First-principles data

1. AsSeCl (P63mc): mTASK harmonic mean of the directional hole effective masses 0.970 m_0